Computed values

the gas-phase reaction ZrMe4 + H2S → ZrMe3(SH) + CH4 / transition-state theory on ωB97M-V//PBE0-D3(BJ) (remark: not checked against measurements; the barrier from the reactants' complex may be much higher) / lg(k′/s⁻¹) at 200 °C and 100 Pa coreactant partial pressure, pseudo-first-order 0.0 / lg(k′/s⁻¹) at 300 °C and 100 Pa coreactant partial pressure, pseudo-first-order 0.6 / lg(k′/s⁻¹) at 400 °C and 100 Pa coreactant partial pressure, pseudo-first-order 1.1
gas-phase reaction Ga(acac)3 + HF → GaF(acac)2 + Hacac, acac: acetylacetonato / transition-state theory on ωB97M(2)//PBE0-D3(BJ) (remark: not checked against measurements; the barrier from the reactants' complex may be much higher) / lg(k′/s⁻¹) at 200 °C and 100 Pa coreactant partial pressure, pseudo-first-order -4.5 / lg(k′/s⁻¹) at 300 °C and 100 Pa coreactant partial pressure, pseudo-first-order -3.3 / lg(k′/s⁻¹) at 400 °C and 100 Pa coreactant partial pressure, pseudo-first-order -2.4
gas-phase reaction Ta(NtBu)(NEt2)3 + SiH4 → Ta(NtBu)H(NEt2)2 + SiH3(NEt2) / transition-state theory on r2SCAN-D4//ωB97M-V (remark: not checked against measurements) / lg(k′/s⁻¹) at 200 °C and 100 Pa coreactant partial pressure, pseudo-first-order -5.5 / lg(k′/s⁻¹) at 300 °C and 100 Pa coreactant partial pressure, pseudo-first-order -4.3 / lg(k′/s⁻¹) at 400 °C and 100 Pa coreactant partial pressure, pseudo-first-order -3.5
gas-phase reaction VBr4 + NH3 → VBr3(NH2) + HBr / transition-state theory on ωB97M-V (remark: not checked against measurements; the barrier from the reactants' complex may be much higher) / lg(k′/s⁻¹) at 200 °C and 100 Pa coreactant partial pressure, pseudo-first-order -5.0 / lg(k′/s⁻¹) at 300 °C and 100 Pa coreactant partial pressure, pseudo-first-order -3.6 / lg(k′/s⁻¹) at 400 °C and 100 Pa coreactant partial pressure, pseudo-first-order -2.6
gas-phase reaction ZrCp(NMe2)3 + NH3 → ZrCp(NH2)(NMe2)2 + HNMe2 / transition-state theory on CCSD(T)//PBE0-D3(BJ) (remark: not checked against measurements; the barrier from the reactants' complex may be much higher) / lg(k′/s⁻¹) at 200 °C and 100 Pa coreactant partial pressure, pseudo-first-order -1.5 / lg(k′/s⁻¹) at 300 °C and 100 Pa coreactant partial pressure, pseudo-first-order -0.9 / lg(k′/s⁻¹) at 400 °C and 100 Pa coreactant partial pressure, pseudo-first-order -0.5
gas-phase reaction CdMe2 + NH3 → CdMe(NH2) + CH4 / transition-state theory on ωB97M(2)//PBE0-D3(BJ) (remark: not checked against measurements; a structure keeps a stray imaginary mode; the barrier from the reactants' complex may be much higher) / lg(k′/s⁻¹) at 200 °C and 100 Pa coreactant partial pressure, pseudo-first-order -10.2 / lg(k′/s⁻¹) at 300 °C and 100 Pa coreactant partial pressure, pseudo-first-order -7.7 / lg(k′/s⁻¹) at 400 °C and 100 Pa coreactant partial pressure, pseudo-first-order -6.0
gas-phase reaction Rh(hfac)(C2H4)2 + H2 → RhH(C2H4)2 + Hhfac, hfac: hexafluoroacetylacetonato / transition-state theory on PBE0-D3(BJ) (remark: not checked against measurements; the saddle lies below the separated products; oxidative addition wasn't searched) / lg(k′/s⁻¹) at 200 °C and 100 Pa coreactant partial pressure, pseudo-first-order -6.1 / lg(k′/s⁻¹) at 300 °C and 100 Pa coreactant partial pressure, pseudo-first-order -4.2 / lg(k′/s⁻¹) at 400 °C and 100 Pa coreactant partial pressure, pseudo-first-order -2.9
gas-phase reaction MoBr5 + NH3 → MoBr4(NH2) + HBr / transition-state theory on ωB97M(2)//PBE0-D3(BJ) (remark: not checked against measurements; the barrier from the reactants' complex may be much higher) / lg(k′/s⁻¹) at 200 °C and 100 Pa coreactant partial pressure, pseudo-first-order -3.2 / lg(k′/s⁻¹) at 300 °C and 100 Pa coreactant partial pressure, pseudo-first-order -2.3 / lg(k′/s⁻¹) at 400 °C and 100 Pa coreactant partial pressure, pseudo-first-order -1.7
gas-phase reaction Ti(NEtMe)4 + H2O → Ti(NEtMe)3(OH) + HNEtMe / transition-state theory on PBE0-D3(BJ) (remark: not checked against measurements; the barrier from the reactants' complex may be much higher) / lg(k′/s⁻¹) at 200 °C and 100 Pa coreactant partial pressure, pseudo-first-order 0.1 / lg(k′/s⁻¹) at 300 °C and 100 Pa coreactant partial pressure, pseudo-first-order 0.3 / lg(k′/s⁻¹) at 400 °C and 100 Pa coreactant partial pressure, pseudo-first-order 0.5
gas-phase reaction Rh(iPr-amd)(chd) + H2 → RhH(chd) + HiPr-amd, chd: 1,3-cyclohexadiene, iPr-amd: N,N'-diisopropylacetamidinato / transition-state theory on ωB97M-V//PBE0-D3(BJ) (remark: not checked against measurements; the saddle lies below the separated products; unsure, as CCSD(T) disagrees; oxidative addition wasn't searched) / lg(k′/s⁻¹) at 200 °C and 100 Pa coreactant partial pressure, pseudo-first-order -4.6 / lg(k′/s⁻¹) at 300 °C and 100 Pa coreactant partial pressure, pseudo-first-order -2.4 / lg(k′/s⁻¹) at 400 °C and 100 Pa coreactant partial pressure, pseudo-first-order -1.6
the gas-phase reaction Sn(OiPr)4 + HF → SnF(OiPr)3 + iPrOH / transition-state theory on r2SCAN-D4//PBE0-D3(BJ) (remark: not checked against measurements; the saddle lies below the separated products; the reactants first form a complex; the barrier from the reactants' complex may be much higher) / lg(k′/s⁻¹) at 400 °C and 100 Pa coreactant partial pressure, pseudo-first-order 6.4
gas-phase reaction Fe(acac)3 + NH3 → Fe(NH2)(acac)2 + Hacac, acac: acetylacetonato / transition-state theory on PBE0-D3(BJ) (remark: not checked against measurements; the saddle lies below the separated products; a ground state's spin is unsure; a lower saddle may have been missed; the barrier from the reactants' complex may be much higher) / lg(k′/s⁻¹) at 200 °C and 100 Pa coreactant partial pressure, pseudo-first-order -5.1 / lg(k′/s⁻¹) at 300 °C and 100 Pa coreactant partial pressure, pseudo-first-order -3.8 / lg(k′/s⁻¹) at 400 °C and 100 Pa coreactant partial pressure, pseudo-first-order -2.9
gas-phase reaction SiMe3(OMe) + NH3 → SiMe3(NH2) + MeOH / transition-state theory on r2SCAN-D4//PBE0-D3(BJ) (remark: not checked against measurements; the barrier from the reactants' complex may be much higher) / lg(k′/s⁻¹) at 200 °C and 100 Pa coreactant partial pressure, pseudo-first-order -12.9 / lg(k′/s⁻¹) at 300 °C and 100 Pa coreactant partial pressure, pseudo-first-order -10.3 / lg(k′/s⁻¹) at 400 °C and 100 Pa coreactant partial pressure, pseudo-first-order -8.4
the gas-phase reaction GaMe2(OiPr) + H2O → GaMe(OH)(OiPr) + CH4 / transition-state theory on CCSD(T)//PBE0-D3(BJ) (remark: not checked against measurements; the barrier from the reactants' complex may be much higher) / lg(k′/s⁻¹) at 200 °C and 100 Pa coreactant partial pressure, pseudo-first-order -5.7 / lg(k′/s⁻¹) at 300 °C and 100 Pa coreactant partial pressure, pseudo-first-order -4.3 / lg(k′/s⁻¹) at 400 °C and 100 Pa coreactant partial pressure, pseudo-first-order -3.3
gas-phase reaction Pd(hfac)2 + HF → PdF(hfac) + Hhfac, hfac: hexafluoroacetylacetonato / transition-state theory on ωB97M-V//PBE0-D3(BJ) (remark: not checked against measurements; the saddle lies below the separated products; the barrier from the reactants' complex may be much higher) / lg(k′/s⁻¹) at 200 °C and 100 Pa coreactant partial pressure, pseudo-first-order -7.8 / lg(k′/s⁻¹) at 300 °C and 100 Pa coreactant partial pressure, pseudo-first-order -4.5 / lg(k′/s⁻¹) at 400 °C and 100 Pa coreactant partial pressure, pseudo-first-order -2.3
gas-phase reaction ZrCp2Cl2 + HF → ZrCpFCl2 + CpH / transition-state theory on PBE0-D3(BJ) (remark: not checked against measurements; the barrier from the reactants' complex may be much higher) / lg(k′/s⁻¹) at 200 °C and 100 Pa coreactant partial pressure, pseudo-first-order -7.0 / lg(k′/s⁻¹) at 300 °C and 100 Pa coreactant partial pressure, pseudo-first-order -5.3 / lg(k′/s⁻¹) at 400 °C and 100 Pa coreactant partial pressure, pseudo-first-order -4.2
gas-phase reaction LaCp3 + NH3 → LaCp2(NH2) + CpH / transition-state theory on CCSD(T)//PBE0-D3(BJ) (remark: not checked against measurements; the saddle lies below the separated products; the barrier from the reactants' complex may be much higher) / lg(k′/s⁻¹) at 200 °C and 100 Pa coreactant partial pressure, pseudo-first-order -7.1 / lg(k′/s⁻¹) at 300 °C and 100 Pa coreactant partial pressure, pseudo-first-order -5.3 / lg(k′/s⁻¹) at 400 °C and 100 Pa coreactant partial pressure, pseudo-first-order -4.0
gas-phase reaction Nb(OMe)5 + NH3 → Nb(NH2)(OMe)4 + MeOH / transition-state theory on r2SCAN-D4//PBE0-D3(BJ) (remark: not checked against measurements; the saddle lies below the separated products; the barrier from the reactants' complex may be much higher) / lg(k′/s⁻¹) at 200 °C and 100 Pa coreactant partial pressure, pseudo-first-order 0.7 / lg(k′/s⁻¹) at 300 °C and 100 Pa coreactant partial pressure, pseudo-first-order 0.9 / lg(k′/s⁻¹) at 400 °C and 100 Pa coreactant partial pressure, pseudo-first-order 1.0
gas-phase reaction Sn(OMe)4 + H2O → Sn(OH)(OMe)3 + MeOH / transition-state theory on ωB97M-V//PBE0-D3(BJ) (remark: not checked against measurements; the saddle lies below the separated products; the reactants first form a complex; the barrier from the reactants' complex may be much higher) / lg(k′/s⁻¹) at 200 °C and 100 Pa coreactant partial pressure, pseudo-first-order 3.4 / lg(k′/s⁻¹) at 300 °C and 100 Pa coreactant partial pressure, pseudo-first-order 3.2 / lg(k′/s⁻¹) at 400 °C and 100 Pa coreactant partial pressure, pseudo-first-order 3.1
the gas-phase reaction AlH3 + NH3 → AlH2(NH2) + H2 / transition-state theory on r2SCAN-D4//PBE0-D3(BJ) (remark: not checked against measurements; the barrier from the reactants' complex may be much higher) / lg(k′/s⁻¹) at 200 °C and 100 Pa coreactant partial pressure, pseudo-first-order 5.3 / lg(k′/s⁻¹) at 300 °C and 100 Pa coreactant partial pressure, pseudo-first-order 5.0 / lg(k′/s⁻¹) at 400 °C and 100 Pa coreactant partial pressure, pseudo-first-order 4.8
gas-phase reaction P(OMe)3 + NH3 → P(NH2)(OMe)2 + MeOH / transition-state theory on PBE0-D3(BJ) (remark: not checked against measurements; the barrier from the reactants' complex may be much higher) / lg(k′/s⁻¹) at 200 °C and 100 Pa coreactant partial pressure, pseudo-first-order -18.7 / lg(k′/s⁻¹) at 300 °C and 100 Pa coreactant partial pressure, pseudo-first-order -15.1 / lg(k′/s⁻¹) at 400 °C and 100 Pa coreactant partial pressure, pseudo-first-order -12.5
gas-phase reaction Zn(OtBu)2 + HF → ZnF(OtBu) + tBuOH / transition-state theory on PBE0-D3(BJ) (remark: not checked against measurements; the saddle lies below the separated products; the reactants first form a complex; the barrier from the reactants' complex may be much higher) / lg(k′/s⁻¹) at 400 °C and 100 Pa coreactant partial pressure, pseudo-first-order 6.5
gas-phase reaction SiH3(NSi2H6) + NH3 → SiH3(NH2) + disilazane, NSi2H6: disilylamido / transition-state theory on r2SCAN-D4//PBE0-D3(BJ) (remark: not checked against measurements; the barrier from the reactants' complex may be much higher) / lg(k′/s⁻¹) at 200 °C and 100 Pa coreactant partial pressure, pseudo-first-order -9.7 / lg(k′/s⁻¹) at 300 °C and 100 Pa coreactant partial pressure, pseudo-first-order -7.6 / lg(k′/s⁻¹) at 400 °C and 100 Pa coreactant partial pressure, pseudo-first-order -6.1
gas-phase reaction SnCl4 + HF → SnFCl3 + HCl / transition-state theory on CCSD(T)//PBE0-D3(BJ) (remark: not checked against measurements; the barrier from the reactants' complex may be much higher) / lg(k′/s⁻¹) at 200 °C and 100 Pa coreactant partial pressure, pseudo-first-order -4.6 / lg(k′/s⁻¹) at 300 °C and 100 Pa coreactant partial pressure, pseudo-first-order -3.2 / lg(k′/s⁻¹) at 400 °C and 100 Pa coreactant partial pressure, pseudo-first-order -2.2